DFT results

compound & symmetry & system & functional & remark & result \\
\hline
RuO2 & P42/mnm & Na substituting for Ru, 1 in 8 & DFT (LDA) & doubtful: it includes the strain energy of another functional's geometry & substitution energy E_sub 0.0 eV \\
CrTiC(11-20) surface & No. 160 & 5.9 Å slab & MS-B86bl & doubtful: it includes the strain energy of another functional's geometry & surface energy σ 2.8 J/m^2 \\
ordered Ga0.75Al0.25As & No. 25 & - & DFT-r2SCAN & - & a 4.011 angstrom; unit-cell parameter b 8.022 angstrom; lattice parameter c 5.671 angstrom \\
Y3Sb2S(10-10) surface & No. 164 & 14.4 Å slab & DFT-PBEsol & - & WF 3.4 eV \\
AlCuNiTi & No. 216 & - & DFT-PBEsol & - & B0 165 GPa \\
BaSr2S3 & Immm & Sc substituting for Sr, 1 in 10 & DFT-HSE06 & - & calculated largest energy gap near the Fermi level 3.078 eV; calculated electronic gap between occupied and empty levels 0.000 eV \\
RuNb2(001) surface & No. 139 & 14.4 Å slab & DFT-PBEsol & - & WF 4.2 eV \\
ScNiGa4 & P21/m & Pb substituting for Ga (2-fold site), 1 in 16 & DFT-HSE06 & - & N(E) within ~0.4 eV of EF 0.234 states/eV per atom \\